Task: estimate the r²SCAN+D4 result for a neutral indium-site vacancy (site 4 of 8) in ordered InTe0.25Se0.375S0.375 [Pm, no. 6] (32-atom cell, from the pure elements) (remark: doubtful: it includes the strain energy of another functional's geometry).
Answer: E_f 2.47 eV

Task: estimate the OFR2 result for the (100) surface of YNi2Sb2 [P4/nmm] (8.7 Å film).
Answer: work function Φ 4.15 eV

Q: What does r²SCAN give for Zr8CN7 [P4/mmm]?
A: The unit-cell parameter a is 4.601 Å and the lattice parameter c is 9.210 Å.

Q: What does r²SCAN+SOC give for a neutral nitrogen-site vacancy (next to 5 Hf and 1 Nb) in hafnium niobium nitride Hf4NbN5 [I4/m, no. 87] (30-atom cell, from the pure elements) (remark: doubtful: it includes the strain energy of another functional's geometry)?
A: The E_f is 3.30 eV.

Q: What does r²SCAN give for the calcium silver germanide CaAgGe2 [P21/m, no. 11]?
A: The shortest nearest-neighbor distance is 2.445 Å.

Task: estimate the r²SCAN result for the Ba-Rh-Sn compound BaRh4Sn6 [I-42m, no. 121].
Answer: D(E) averaged from about 0.4 eV below to about 0.4 eV above E_F 0.298 states/eV per atom

Q: What does r²SCAN give for ordered Ba0.5Ca0.5IrN [P-4m2, no. 115]?
A: The D(E) averaged from about 0.4 eV below to about 0.4 eV above E_F is 0.296 states/eV per atom.

Task: estimate the HSE result for a (100) slab of Ba-Sr-Ca compound Ba4Sr2Ca3 [C2/m, no. 12] (9.4 Å film).
Answer: work function Φ 2.29 eV

Q: What does r²SCAN give for a (001) slab of VOF (vanadium(III) oxyfluoride) [P41212, no. 92] (12.1 Å film)?
A: The CBM depth below vacuum is 3.63 eV.

Q: What does vdW-DF give for the (110) surface of CrMnAl2 [P4mm] (6.1 Å film) (remark: doubtful: it includes the strain energy of another functional's geometry)?
A: The specific surface energy is 1.61 J/m^2.

Task: estimate the optB88-vdW result for neutral interstitial carbon in hafnium tantalum vanadium carbide HfTa4VC4 [P2/m, no. 10] (30-atom cell, from the pure elements) (remark: doubtful: it includes the strain energy of another functional's geometry).
Answer: E_f 0.18 eV

Q: What does optB88-vdW give for a (001) slab of Ca-In-Ir-Sn compound CaIn2Ir4Sn4 [I-42m, no. 121] (14.5 Å film)?
A: The D(E) averaged from about 0.2 eV below to about 0.2 eV above E_F is 0.447 states/eV per atom.

Q: What does r²SCAN give for the Mg-Y-Pd-Au compound MgYPdAu [F-43m, no. 216]?
A: The D(E) averaged from about 0.2 eV below to about 0.2 eV above E_F is 0.555 states/eV per atom and the mean Fermi velocity ⟨v_F⟩ is 7.166 10⁵ m/s.

Q: What does r²SCAN give for a (11-20) slab of Co-Ni-Cu compound CoNiCu2 [P-6m2, no. 187] (4.9 Å film)?
A: The work function Φ is 4.39 eV.

Task: estimate the r²SCAN+D3(BJ) result for In2GaSe2S [P3m1].
Answer: unit-cell parameter a 3.880 Å and lattice parameter c 24.64 Å

Task: estimate the r²SCAN result for a (110) slab of Ti-Co-Al compound Ti3Co5Al2 [P4/mmm, no. 123] (4.1 Å film) (remark: doubtful).
Answer: specific surface energy 2.26 J/m^2

Task: estimate the GGA-PBEsol result for the Fe-Ag-Al compound Fe2AgAl3 [P4/mmm, no. 123].
Answer: unit-cell parameter a 2.859 Å, lattice parameter c 9.492 Å, ρ 6.433 g/cm3, nearest-neighbor distance averaged over all atoms 2.502 Å and shortest nearest-neighbor distance 2.429 Å

Q: What does HSE give for the Hf-Ti-V-Mo compound HfTiV3Mo2 [C2/m, no. 12]?
A: The volume per atom is 15.4 Å3/atom.

Task: estimate the r²SCAN+D3(BJ)-ATM result for ordered Cd0.6Zn0.4Te [I-4m2, no. 119] (remark: doubtful: it includes the strain energy of another functional's geometry).
Answer: formation energy -0.52 eV per atom

Q: What does HISS give for a (010) slab of gallium vanadium oxide Ga2V2O7 [C2/m, no. 12] (12.8 Å film) (remark: doubtful)?
A: The VBM depth below vacuum is 7.26 eV.

Task: estimate the DFT-LDA result for a (100) slab of vanadium silicide V7Si [I4/mmm, no. 139] (4.2 Å film).
Answer: D(E) averaged from about 0.2 eV below to about 0.2 eV above E_F 1.180 states/eV per atom

Q: What does GGA-PBEsol give for the Rh-Pt compound Rh2Pt7 [P-31m, no. 162]?
A: The D(E) averaged from about 0.4 eV below to about 0.4 eV above E_F is 1.560 states/eV per atom.

Q: What does r²SCAN give for a (100) slab of zirconium titanium bismuth antimonide Zr2Ti2BiSb [I4mm, no. 107] (6.0 Å film)?
A: The nearest-neighbor distance averaged over all atoms is 2.828 Å, the separation of the film's two opposite outermost atomic planes is 4.511 Å and the shortest nearest-neighbor distance is 2.645 Å.

Task: estimate the GGA-PBEsol result for yttrium-site hafnium in yttrium aluminum silicide Y2Al3Si2 [C2/m, no. 12] (1 in 8).
Answer: D(E) averaged from about 0.4 eV below to about 0.4 eV above E_F 0.276 states/eV per atom

Task: estimate the optB88-vdW result for a (110) slab of SiS2 (silicon disulfide) [Pna21, no. 33] (13.9 Å film) (remark: doubtful: it includes the strain energy of another functional's geometry).
Answer: specific surface energy 0.76 J/m^2

Q: What does optB88-vdW give for tungsten-site vanadium (next to 2 S and 4 Se) in ReSSe7W3 [P1, no. 1] (1 in 6)?
A: The D(E) averaged from about 0.4 eV below to about 0.4 eV above E_F is 0.298 states/eV per atom.

Task: estimate the DFT-LDA result for a (110) slab of V-Mo-Fe compound V2MoFe [Fm-3m, no. 225] (8.3 Å film) (remark: doubtful: it includes the strain energy of another functional's geometry).
Answer: specific surface energy 3.20 J/m^2

Task: estimate the r²SCAN result for a (100) slab of zinc tantalum nitride Zn2TaN3 [Cmc21, no. 36] (14.6 Å film).
Answer: VBM depth below vacuum 5.75 eV

Q: What does MACE-MPA-0 (machine-learned potential) give for the lanthanum palladium phosphide La2Pd4P3 [I-4m2, no. 119]?
A: The volume per atom is 19.1 Å3/atom.

Task: estimate the GGA-PBEsol result for the (0001) surface of hcp Sn [P63/mmc] (10.7 Å film).
Answer: D(E) averaged from about 0.2 eV below to about 0.2 eV above E_F 0.603 states/eV per atom

Q: What does vdW-DF3-opt1 give for a (100) slab of Sc-Ru-Pt-Sn compound ScRuPtSn [I-4m2, no. 119] (6.4 Å film)?
A: The work function Φ is 4.25 eV.

Q: What does MACE-MPA-0 (machine-learned potential) give for ordered HfTe1.5Se0.5 [Pm, no. 6] (remark: doubtful: it includes the strain energy of another functional's geometry)?
A: The formation energy is -0.97 eV per atom.